Computed values

reaction HF + Si(OH)$_{3}$(OP(O)(OH)$_{2}$) → H$_{3}$PO$_{4}$ + SiF(OH)$_{3}$ in aqueous solution, pure water as a continuum only, non-dissociated solutes at 1 mol/L / PBE0-D3(BJ)/SMD//B3LYP-D4 (remark: checked against only a few measurements; the continuum hydrates HF too weakly) / Gibbs energy of reaction at 25 °C: -39.8 kJ/mol